rhombohedral Ga7AlAs7Sb in #160 | rMS-RPBEl | calculated gap between filled and empty levels: 0.000 eV
monoclinic Ti5MnIr6 in #10, (001) slab, d_slab = 13.2 Å | HSE06 (remark: not the ground state; doubtful) | work function: 4.56 eV
orthorhombic Hf2BN in #63 | PBEsol | volume: 12.1 Å³ per atom
Hf2SSe3 in Pmn21, sheet, 3 layers | mTASK | hole mass (harmonic mean over directions): 0.235 m_e
monoclinic Sn3Si2GeN8 in #8 | HSE06 | hole mass (harmonic mean over directions): 0.681 m_e | shear modulus (Hill average): 129.2 GPa | Young's modulus (Hill average): 328.0 GPa | energy of mixing from Sn3Ge3N8 and Sn3Si3N8 in the Imm2 structure: 18.31 meV/atom | Poisson's ratio (Hill average): 0.269 | Vickers hardness (empirical estimate): 19.51 GPa
tetragonal MnNi5P in #123, Pt incorporated on the Ni sublattice (PtNi) (11-fold site), on 1 of 20 sublattice sites | r2SCAN | substitution energy: -0.15 eV
trigonal In5Ga3Se5S3 in #156, neutral S-on-Ga antisite defect (SGa) (site 3 of 3), vs. pure elements, 48 atoms/cell | rVV10 | formation energy: 2.04 eV
tetragonal NaAgC2 in #123, neutral Ag interstitial (Ag_i), vs. pure elements, 32 atoms/cell | PBEsol | formation energy: 1.08 eV
scheelite-type CaMoO4, (001) slab, d_slab = 11.3 Å | r2SCAN | electron affinity: 4.01 eV
orthorhombic Mg4La2PtPd in #38, Y incorporated on the La sublattice (YLa) (next to 10 Mg and 3 Pd), on 1 of 6 sublattice sites | r2SCAN | substitution energy: 0.07 eV
Ca2SnSe4 in Cmmm, neutral Se vacancy (4-fold site), 28-atom cell | HSE06 (remark: doubtful) | calculated widest gap near the Fermi level: 0.907 eV
Y3Sn7 in Cmmm, (100) surface, 4.4 Å film | HSE06 (remark: doubtful: it includes the strain energy of another functional's geometry) | surface energy: 0.79 J/m²